DFT results

formula  case  functional  remark  molecular adsorption energy, E(surface + molecule) − E(surface) − E(molecule) [eV]
bare TiN(100)  tricarbonyl(trimethylenemethane)ruthenium adsorbed on a full inhibitor layer of 1-hexyne (bound by BuCCH → C6H9* + ½ H2; 5.6 per nm²), 1.78 nm² cell  r²SCAN+rVV10  not checked against measurements; its electronic state is in doubt  -0.40
NH2/NH-terminated amorphous Si3N4 (4.3 NH2/nm², 4.3 NH/nm²)  Si2H6 adsorbed, simulation cell cross-section 1.16 nm²  r²SCAN+rVV10  not checked against measurements; one patch of a glass that a learned potential made; the slab has a lower form  -0.49
clean Mo(110) surface  MoO2Cl2 adsorbed on a full inhibitor layer of HCOOH (bound by HCOOH → CHO2* + ½ H2; 7.2 per nm²), simulation cell cross-section 1.54 nm²  rev-vdW-DF2//r²SCAN+rVV10  not checked against measurements; the adsorbed precursor is ionized, so this holds only at about one per cell  -0.64
amorphous Al2O3 with 7.2 OH per nm²  bis(tert-butylimido)bis(dimethylamido)molybdenum adsorbed on a full inhibitor layer of aniline (bound by aniline + OH* → C6H6N* + H2O; 4.5 per nm²), less one molecule per cell,, 1.11 nm² cell  optB88-vdW//r²SCAN+rVV10  not checked against measurements; crowded by its periodic images; one patch of a glass that a learned potential made; the slab has a lower form  -1.14
clean Cu(111) surface  methanethiol adsorbed, simulation cell cross-section 0.88 nm²  optB88-vdW//r²SCAN+rVV10  not checked against measurements  -0.71
clean Co(0001) surface  tetrakis(dimethylamido)molybdenum adsorbed, simulation cell cross-section 0.84 nm²  r²SCAN+rVV10  crowded by its periodic images  -2.93
clean W(110) surface  tetrakis(dimethylamido)hafnium adsorbed on a full inhibitor layer of trimethoxy(propyl)silane (bound by Si(nPr)(OMe)3 → SiC5H13O2* + CH2O* + ½ H2; 2.0 per nm²), simulation cell cross-section 1.48 nm²  optB88-vdW//r²SCAN+rVV10  not checked against measurements; the inhibitors move aside, over an unknown barrier  -1.10
amorphous SiO2 with 4.1×10¹⁴ OH/cm²  MoF6 adsorbed on a full inhibitor layer of trimethoxy(propyl)silane (bound by Si(nPr)(OMe)3 + H* → SiC5H13O2* + CH4O; 2.8 per nm²), simulation cell cross-section 1.45 nm²  HSE06-D3(BJ)//r²SCAN+rVV10  not checked against measurements; one patch of a glass that a learned potential made; the slab has a lower form  -0.28